First-principles data

At the HISS level, the (110) surface of Pb4SnS5 in I4/m (19.7 Å film) shows a calculated Eg (direct) of 1.026 eV. According to r²SCAN+rVV10, the (100) surface of Cr3NAs in I4/mcm (5.3 Å film) (remark: doubtful: the cells may be in different spin or electronic states, so their differences needn't come from the stated change) has a surface formation energy of 0.85 J/m2. According to HSE06, a V(Mo)^{×} center in Mo3S3I in R-3 (28-atom cell, from the pure elements) (remark: doubtful: it includes the strain energy of another functional's geometry) has an E_f of 2.28 eV. At the r2SCAN level, a sheet of Zr2TiTe6 (zirconium titanium telluride) (remark: doubtful) shows an average DOS within approximately ±0.4 eV of the Fermi level of 0.287 states/eV per atom. At the r²SCAN+SOC level, the (11-20) surface plane of ordered Ag3In0.5Al0.5 in R-3 (11.5 Å film) shows an average DOS within approximately ±0.2 eV of the Fermi level of 0.263 states/eV per atom. At the r²SCAN+D3(BJ) level, a neutral W-on-Ta antisite (site 1 of 2) in Ta2NbWS8 in Pmm2 (24-atom cell, from the pure elements) shows an E_f of 0.89 eV. According to r2SCAN, HgCd5S3Se3 in Cm has an average distance between Se and its 4 nearest neighbours of 2.651 Å. According to PBEsol, a (100) film of intermetallic RuIn3 (about 7 Å thick, with Pb for the outermost In) has an average DOS within approximately ±0.2 eV of the Fermi level of 0.816 states/eV per atom. According to PBEsol+DMFT, intermetallic NiAgCu4 in P-3m1 has a largest local d moment surviving at long times in the paramagnet of 0.250 Bohr magnetons, a maximum instantaneous local moment of a d shell of 1.011 Bohr magnetons and an effective mass enhancement of 1.608. According to HSE06, the (010) surface plane of intermetallic Y3Ir in Pnma (13.8 Å film) (remark: doubtful: it includes the strain energy of another functional's geometry) has a surface formation energy of 1.00 J/m2. According to PET-OMat-S (machine-learned potential), a V(Sc)^{×} center (site 1 of 2) in Sc2Te3 (scandium sesquitelluride) in P-1 (30-atom cell, Te-rich) has an E_f of 0.95 eV. According to v2-sregTM, a Ca(Fe) center (site 1 of 2) in Fe3O4 (ferrosoferric oxide) in Amm2 (1 in 18) (remark: doubtful: the cells may differ in a second way, such as a distortion that only some of them made, so their differences needn't come from the stated change) has an average DOS within approximately ±0.4 eV of the Fermi level of 0.382 states/eV per atom. At the r2SCAN level, the (11-20) surface plane of ZnHgSSe in R3m (8.1 Å film) shows a surface formation energy of 0.19 J/m2. According to LDA, the (110) surface plane of intermetallic Hf3Mn2Ir in P4/mmm (8.9 Å film) has an average DOS within approximately ±0.2 eV of the Fermi level of 0.968 states/eV per atom, a spin polarization P close to the Fermi level of -57.59 % and a largest single-site spin moment (m_max) of 2.146 Bohr magnetons. At the PET-MAD-S 1.6 (machine-learned potential) level, Sc3Sb2Te in C2/m (remark: without LO-TO splitting) shows a highest optical phonon frequency at Γ of 201 cm⁻¹. At the PBEsol level, Cl substituting for Se (4-fold site) in Rh4InSe8 in I-4m2 (1 in 16) shows an average DOS within approximately ±0.4 eV of the Fermi level of 0.451 states/eV per atom. According to BEEF-vdW, the (10-10) surface of PtAg5 in P-62m (8.5 Å film) (remark: doubtful: it includes the strain energy of another functional's geometry) has a surface formation energy of 0.88 J/m2. According to HSE06, the (10-10) surface plane of W2Fe3P (tungsten iron phosphide) in P63/mmc (12.3 Å film) has an E_vac − EF of 4.57 eV. At the HSE06 level, the (010) surface plane of Ag2MgSiSSe3 in Cm (4.1 Å film) shows an average nearest-neighbor distance of 2.345 Å, a slab thickness between the outermost nuclei of 3.706 Å and a separation of the closest pair of atoms of 2.159 Å. At the HSE06+D3 level, a sheet of TiPtSe4 in C2/m (3 layers) shows an average nearest-neighbor distance of 2.464 Å, a distance between the outermost atomic planes of 15.49 Å and an average interlayer distance d of 6.093 Å. At the PBEsol level, the (100) surface of Fr2NbSeBr5 in I4mm (11.3 Å film) shows an ionization potential (IP) of 6.01 eV. At the TASK level, a sheet of PdBr3 (palladium bromide) in C2/m (1 layer) shows an E_vac − EF of 5.84 eV. At the TM level, Mo4W4VNb3Ta4 in Amm2 (remark: doubtful: it includes the strain energy of another functional's geometry) shows a ΔEf of -0.10 eV atom⁻¹. At the PET-OMat-S (machine-learned potential) level, SrCa3Hf4Sb8 (strontium calcium hafnium antimonide) in R-3m shows a modulus of rigidity (Hill average) of 26.78 GPa, a Young's modulus (Voigt–Reuss–Hill average) of 69.31 GPa, an elastic constant C11 of 89.13 GPa, an elastic constant C12 of 31.80 GPa, an elastic constant C13 of 46.47 GPa and an elastic constant C33 of 77.41 GPa.